Simulation summary

crystal, symmetry, case, functional, remark, result
a-InGaZnO4, -, "Ga atom (bonded to 5 O; 3.01 Å from the defect) at an O vacancy with one H 2.3 Å away (charge -1; as H on metal; the missing O was bonded to 1 In and 2 Ga; the metals nearest to the vacant site are Ga at 1.5 Å, Zn at 1.6 Å, Zn at 2.3 Å, Ga at 2.5 Å and Ga at 3.0 Å)", LAK on r2SCAN geometries, "such values missed their lab check; a learned potential made the glass; metals trap two of the electrons, and in HSE06 such forms are almost never as stable as charge +1", C_Q(⁷¹Ga) 14.0 MHz
atomic H adsorbed on Co/Si-terminated CoSi(100) precovered with 2.6 acac per nm², -, "1.56 nm² cell, acac: acetylacetonate", r2SCAN+rVV10//rev-vdW-DF2, the same calculation in rev-vdW-DF2 missed its lab check on clean surfaces; the slab's lower magnetic state isn't used, formation energy relative to H2(g) -0.29 eV
amorphous InZnO_x (In/Zn = 2/1), -, "In atom (bonded to 5 O; 2.97 Å from the defect) at an O vacancy holding one H (charge +1; as H on metal; the missing O was bonded to 2 In and 2 Zn; nearest metals Zn at 1.8 Å, Zn at 2.0 Å, In at 2.1 Å, In at 3.0 Å and In at 3.7 Å)", DFT-r2SCAN, "such values missed their lab check, which had only other elements; a learned potential made the glass; includes a lasting rearrangement of the glass", ¹¹⁵In C_Q 191 MHz; asymmetry parameter η of the electric field gradient tensor 0.43
monoclinic HfO2, P21/c, "Sn on Hf's site next to Sn on Hf's site, charge +1, spin 1/2, about C1 symmetry, nucleus: O with 3 Hf at 2.04 to 2.19 Å, 2.65 Å from the atom with the most spin", DFT-HSE06, -, l = 1 component of the spin population in the atom's PAW sphere 0.076 electrons
adsorbate-free Ge(100) with buckled Ge-Ge dimers in a p(2×2) arrangement, -, "surface Ge atom (bonded to 3 Ge, and to Hf of the adsorbate; 0.5 Å below the adsorbate-free surface's top heavy atom) beside intact adsorbed HfI4, coverage 0.78 per nm²", HSE06 ΔSCF on r2SCAN+rVV10 geometries, "its lab check passed, but had no case like this; a 3p hole stands in for the 3d one", "Ge 3d5/2 binding energy (referenced to the vacuum level of the adsorbate-free surface, calibrated to one measured line) 33.62 eV; Ge 3d5/2 chemical shift referenced to the substrate's own Ge 3d5/2 line -0.20 eV"
O vacancy adjacent to 2 Y atoms substituted for 2 Hf atoms near the monoclinic HfO2(001)–amorphous SiO2 interface, -, 0.2 Å into the monoclinic HfO2 from interface 1, HISS, one site in one model; the defect moves or rebonds away from this site; the same calculation in HSE06 missed its lab check, Fermi level above the monoclinic HfO2 VBM at which charge states 0 and -2 have equal formation energy 5.96 eV
GaSb (gallium antimonide), No. 216, "struck Ga lattice atom, bonded to 4 Sb, 144-atom cell at 0 K, kicked along [-1 0.15 0.55], 46° from pointing at a bonded neighbour, on a line that passes 1.2 Å from the Sb atom 4.9 Å ahead, one trajectory after a recoil of 24.8 eV", r2SCAN molecular dynamics, -, potential energy relative to the perfect crystal at 653.06 fs 13.24 eV; potential energy relative to the perfect crystal at 976.9 fs 11.90 eV; potential energy relative to the perfect crystal at 1464.4 fs 9.01 eV; potential energy relative to the perfect crystal at 2196.99 fs 5.02 eV
reaction CH3CH2CH2* → CH3CHCH2* + H* on C54-TiSi2(131), -, -, non-spin-polarized r2SCAN+rVV10//rev-vdW-DF2, the same calculation in rev-vdW-DF2 missed its lab check; these minima needn't be the lowest, forward reaction barrier relative to the local minimum directly before the TS 0.389 eV; barrier of the reverse reaction from the nearest minimum on the product side of the transition state 0.152 eV
Ru at the Σ11 (332)[1-10] symmetric tilt grain boundary in fcc Cu, -, 0.83 solute atoms per nm², RPBE, the same calculation in r2SCAN missed its lab check, "strongest-binding-site segregation energy, relative to the most stable site in bulk Cu (negative if bound) 0.02 eV"
SiGe (F-43m) with S on 6.25% of the Ge sites (1.5×10²¹ cm⁻³), -, "ordered alloy, periodic array of neutral dopants, at the undoped r2SCAN lattice, site symmetry -43m", DFT-r2SCAN, not checked against measurements, average first-shell distance around sulfur 2.473 Å; displacement Δr of S relative to the host lattice site 0.00 Å; mean nearest-neighbour distance at the substitution site in the pristine host 2.402 Å
HfZrO4 (HZO), No. 7, "defect pair of a La substitutional on Zr and a Ta substitutional on Hf, an ordered alloy, in its lowest form at each charge", DFT-HSE06, the supercell may bias an open shell's anisotropy; not checked against measurements, "ε(0/-1) − E_VBM at ΔV/V = -1.5% (hydrostatic) 4.848 eV; ε(0/-1) − E_VBM at ΔV/V = +1.5% (hydrostatic) 4.778 eV; defect level E(0/-1) − Ev, (001) biaxial strain of -2% 4.855 eV; defect level E(0/-1) − Ev, (001) biaxial strain of +2% 4.807 eV; (0/-1) charge transition level above the VBM at -1% strain under uniaxial stress along [100] 4.774 eV; (0/-1) charge transition level above the VBM at +1% strain under uniaxial stress along [100] 4.839 eV"
Hf2Si2O5N2 (amorphous), -, "reaction Si-N + HCl → Si-Cl + H-N of one molecule with one Si-N bond, at one 1.7 Å bond picked for a low transition state, with the attacked Si bonded to 3 O and 1 N, and the leaving N to 2 Si and 2 Hf at angles of 88°, 121° and 142° to the bond", rev-vdW-DF2 on r2SCAN+rVV10 geometries, "barely checked against measurements; a learned potential made the glass; probably about 0.2 eV too low, to judge by coupled cluster on molecules; the search is unsure in glasses with a metal; the highest of 2 saddles; the attacked bond doesn't fully break", energy of the transition state with respect to the separated reactants (free molecule and glass) 0.90 eV
NiSi2, Fm-3m, "C trapped at a vacancy of Si, C next to 4 Si, one Ni atom moved from its own site to a site of Si, including the vacancy's formation, C taken from CH4 with release of H2, removed Si referred to the pure element", RPBE on rescaled r2SCAN geometries, not checked against measurements, solution energy without ZPE correction 4.42 eV; solution energy including r2SCAN zero-point energy 3.89 eV
"(Li, P)-codoped w-AlN with Li on 16.7% and P on 16.7% of cation sites", -, "stress-free, one quasi-random Al32Li8P8N48 cell, lowest unconstrained path found for polarization reversal in 48 formula units", HSE06 on r2SCAN+rVV10 geometries, the saddle is unconfirmed, computed band-gap energy (at the transition state) 2.32 eV
Mo (molybdenum), No. 229, "pair of substitutional copper (replacing molybdenum) and interstitial hydrogen atoms, 108-site supercell, 2.79 Å apart, sharing 2 host neighbours, H beside 4 Mo", DFT-r2SCAN, -, relaxation volume change ΔV_rel on pairing 0.1 Å^3; maximum host-atom displacement 0.10 Å; partial charge on copper from Bader analysis -0.37 e; minimum Cu-Mo distance 2.74 Å; off-center displacement of Cu 0.02 Å; partial charge on hydrogen from Bader analysis -0.53 e
O vacancy with added S near the amorphous HfO2/amorphous InGa3Zn2O8 interface, -, 0.7 Å into the amorphous InGa3Zn2O8 from interface 1, HISS, one site in one model; the glass itself may hold the carrier; includes a wider rearrangement of the stack; an unsure charge correction; the same calculation in HSE06 missed its lab check, (+6/0) charge transition level above the VBM of amorphous InGa3Zn2O8 3.05 eV
"cluster of 6 nickel atoms on a silanized, (101)-oriented α-cristobalite SiO2 substrate with 2.4 trimethylsilyloxy and 2.4 OH groups per square nanometre", -, unreacted with the surface, r2SCAN+rVV10, "this method missed its lab check; may include a change of the surface itself; an atom lies within the surface; rests on an intact structure that is metastable against reacting with the surface; the flat form may be barely stable, or a saddle; the flat form isn't level", energy difference between heaped or upright and flat-lying structures (former minus latter) -1.20 eV
4H-silicon carbide, -, "defect pair of a N substitutional on C and a Ti substitutional on Si, 4H polytype, charge 0, spin 1/2, on the hexagonal site of C and the quasi-cubic site of Si, about Cs symmetry, nucleus: N with 3 Si at 1.83 Å and 1 Ti at 2.11 Å, part of the defect, 2.11 Å from the atom with the most spin", r2SCAN on HSE06 geometries, -, quadrupolar coupling constant CQ for nitrogen-14 -1.88 MHz; atomic spin population (Voronoi partitioning) 0.031 electrons
polar orthorhombic (Pca21) ZrO2 with Eu on 12.5% of the cation sites and compensating vacancies on 3.12% of the O sites, -, "stress-free, one quasi-random Zr28Eu4O62 cell", DFT-r2SCAN, not checked against measurements; a more distorted form of the stress-free polar phase is lower, mean optical dielectric constant 4.86
atomic Cl adsorbed on Ru/Si-terminated CsCl-type RuSi(110) precovered with 16.5 Ru per nm², -, 0.97 nm² cell, optB88-vdW//rev-vdW-DF2, the same calculation in rev-vdW-DF2 missed its lab check on clean surfaces; the surface itself rearranges; the program warned about an electronic state, E_ads (negative if bound) -4.12 eV; adsorption energy relative to that on the clean surface (positive = destabilized) -1.13 eV
amorphous indium gallium zinc oxide with an atomic ratio of In:Ga:Zn = 5:1:6, -, "Zn atom (neighbours O at 1.95, 1.97 and 1.98 Å; H at 1.66 Å; nearest metal Zn at 2.92 Å; 1.66 Å from the defect) at an O vacancy holding two H (charge +2; as one H on metal and a hydroxyl; the missing O was bonded to 1 In and 2 Zn; nearest metals Zn at 1.9 Å, Zn at 2.0 Å, In at 2.2 Å, Zn at 2.7 Å and Zn at 3.1 Å)", HSE06 on r2SCAN geometries, such values missed their lab check; a learned potential made the glass, nuclear quadrupole coupling constant C_Q of ⁶⁷Zn 12.1 MHz; asymmetry parameter η of the electric field gradient tensor 0.73
Sn_i in amorphous Zr41Si11N48, -, "relaxed from the largest voids, mean over sites", DFT-r2SCAN, not checked against measurements; a learned potential made the glass, solution energy relative to bulk Sn 1.23 eV
the aqueous cleavage of the Hf-O bond of Hf(OH)3-OTi(OH)3 (a cluster model of doped or mixed HfO2) by HF2⁻, -, "3 further explicit waters, etchant at 1 mol/L, a path on which the metal first binds the new group", ωB97M-V/SMD//B3LYP-D4, "this method missed its lab check; includes the metal's uptake of water; the metal may hold too few waters; forms with a further bridge, which can be much lower, were left out", "Gibbs free energy of the reactant complex relative to the separated reactants at 25 °C -60.8 kJ/mol; first transition-state free energy referenced to the reactants at infinite separation (hafnium–fluorine bond formation, 25 °C) -21.4 kJ/mol; ΔG‡(TS2) with respect to the separated reactants for Hf–F bond formation at 25 °C -64.7 kJ/mol; ΔG(TS3, 2 H transfers) vs. separated reactants at 25 °C -79.7 kJ/mol"
"Zr-doped Zn2SnO4 (P4122), 6.25% Zr_Zn, 1.5×10²¹ cm⁻³", -, "periodic array of neutral dopants, site beside 6 O, at the undoped r2SCAN lattice, site symmetry 2, no spin-orbit coupling", DFT-r2SCAN, "the same calculation in HSE06 missed its lab check; another form is close in energy, and other methods may prefer it", EF − E_VBM 3.842 eV; energy upshift ΔE of the fundamental absorption edge 1.836 eV; electron optical effective mass 0.658 mₑ; unscreened plasma energy ħω_p 2.54 eV